We ran r²SCAN+U on the copper iron oxide Cu₄Fe₂O₅ in I4̄2d, No. 122 and found that its formation energy is -0.9 eV per atom.
We ran r²SCAN+U on the tungsten oxide W₂O₃ in R3̄c, No. 167 and found that its volume is 12 Å³ per atom.
We ran r²SCAN+rVV10 on HfGeF₈ in P6₂22, No. 180 and found that its density is 4.88 g/cm³, its energy above competing phases is 37 meV/atom and its cohesive energy is 5.09 eV/atom.
When BaSn2O5 in Pbam is calculated with r2SCAN meta-GGA, the density is 6.31 g/cm³, the energy above competing phases is 58 meV/atom and the cohesive energy is 5.03 eV/atom.
When the copper zirconium nitride CuZr₂N₃ in P6₃/mmc, No. 194 is calculated with r2SCAN meta-GGA, the density is 6.03 g/cm³, the energy above competing phases is 34 meV/atom and the cohesive energy is 6.31 eV/atom.
When Ta9Ir2Cu in P-3c1 is calculated with r2SCAN meta-GGA, the volume is 17 Å³ per atom.
When the strontium antimonide Sr₃Sb₂ in Pnma, No. 62 (non-spin-polarized) is calculated with r2SCAN meta-GGA, the density is 4.42 g/cm³ and the cohesive energy is 3.35 eV/atom.
When Cu₄(SO₄)Te in P1, No. 1 is calculated with r²SCAN+rVV10, the density is 5.81 g/cm³, the energy above competing phases is 81 meV/atom and the cohesive energy is 4.05 eV/atom.